Formula, Space group, Functional, Result
AuSn4Te5, I4/mmm, r2SCAN+rVV10, average net Bader charge per Au atom -0.14 e; average net Bader charge per Sn atom 0.67 e; average net Bader charge per Te atom -0.51 e
SrFe2(PO4)2, P21/c, r2SCAN+U shifted to the HSE06 gap, refractive index along the b axis at 589 nm 1.72; index of refraction at 10° to the a-axis for a wavelength of 589 nm 1.74; n(589 nm) nearly ⊥ ab 1.75
PuNBr, P4/nmm, r2SCAN+rVV10, V/N 20.1 Å3/atom
NaInSn2Br6, P1, r2SCAN+rVV10, me* at 20° from [101] 0.52 m0; me* at 12° from [11−1] 1.1 m0; me* at 5° from [1−1−1] 2.4 m0